Computed values

compound	space group	system	method	remark	result
PbSn3O8	Cmmm	(0 1 0) surface	band alignment in G0W0 (on r2SCAN's bands)	-	ionization energy (G0W0) 9.19 eV; electron affinity χ at the G_0W_0 level 6.95 eV
HgSn(BO3)2	R-3	(0001) surface	band alignment in G0W0 (on r2SCAN's bands)	about 1.1 eV more on a face of like energy	ionization energy (G0W0) 7.90 eV; depth of the G0W0 conduction band minimum below the vacuum level at the most stable surface 3.67 eV
Tl3SbTeS2	Cm	(110) surface	band alignment in G0W0 (on r2SCAN's bands)	-	ionization energy (G0W0) 5.07 eV; depth of the G0W0 conduction band minimum below the vacuum level at the most stable surface 3.70 eV
LiY2I3	I4/mmm	(0 0 1) surface, against: water	band alignment in G0W0 (on r2SCAN's bands)	-	ionization energy (G0W0) 4.56 eV; electron affinity χ at the G_0W_0 level 3.31 eV; conduction-band margin for H₂ generation at pH 7 from one-shot GW 0.71 eV; hole driving force for water oxidation (G0W0, pH 7) -0.69 eV; limiting overpotential available for photocatalytic splitting of neutral water from G_0W_0 band edges -0.69 eV
In2Al2Si11C11O6	P3m1	(0001) surface	band alignment in G0W0 (on r2SCAN's bands)	-	ionization energy (G0W0) 9.39 eV; depth of the G0W0 conduction band minimum below the vacuum level at the most stable surface 6.43 eV
Bi2Sc3SbO12	P2/c	(1 1 -3) surface	band alignment in G0W0 (on r2SCAN's bands)	about 0.6 eV less on a face of like energy	ionization energy (G0W0) 8.86 eV; depth of the G0W0 conduction band minimum below the vacuum level at the most stable surface 5.67 eV
ordered CaHg2.5Cd2.5O6HCl	R3m	(0001) surface	band alignment in G0W0 (on r2SCAN's bands)	-	ionization energy (G0W0) 9.41 eV; electron affinity χ at the G_0W_0 level 6.31 eV
BaSrBe4N4	P4/nbm	(001) surface	band alignment in G0W0 (on r2SCAN's bands)	-	ionization energy (G0W0) 2.38 eV; depth of the G0W0 conduction band minimum below the vacuum level at the most stable surface -0.73 eV
Ga2AlGe3As3O18	P312	(0001) surface	G0W0 from r2SCAN, with the vacuum from r2SCAN	-	ionization energy (G0W0) 11.06 eV; electron affinity χ at the G_0W_0 level 6.25 eV
Cd4(OH)S3Cl	P21/m	(0 0 1) surface	band alignment in G0W0 (on r2SCAN's bands)	-	ionization energy (G0W0) 8.21 eV; depth of the G0W0 conduction band minimum below the vacuum level at the most stable surface 5.48 eV
LiCd2InS4	P2/m	(0 0 1) surface	G0W0 from r2SCAN, with the vacuum from r2SCAN	-	ionization energy (G0W0) 7.63 eV; electron affinity χ at the G_0W_0 level 5.16 eV
ordered In0.5Ga0.5F3	R-3	(01-15) surface	band alignment in G0W0 (on r2SCAN's bands)	-	ionization energy (G0W0) 13.80 eV; depth of the G0W0 conduction band minimum below the vacuum level at the most stable surface 4.61 eV
Ba2PCl	R-3m	(0001) surface	band alignment in G0W0 (on r2SCAN's bands)	about 0.7 eV less on a face of like energy	ionization energy (G0W0) 4.85 eV; depth of the G0W0 conduction band minimum below the vacuum level at the most stable surface 2.57 eV
ordered Ga0.25Al0.75GeAsO6	Cmm2	(1 1 0) surface	band alignment in G0W0 (on r2SCAN's bands)	-	ionization energy (G0W0) 10.15 eV; electron affinity χ at the G_0W_0 level 5.53 eV
Fr2O (francium oxide)	R-3m	(0001) surface	band alignment in G0W0 (on r2SCAN's bands)	-	ionization energy (G0W0) 2.89 eV; electron affinity χ at the G_0W_0 level 1.14 eV
Rb11SbTe4	I4/m	(2 1 1) surface	band alignment in G0W0 (on r2SCAN's bands)	-	ionization energy (G0W0) 2.93 eV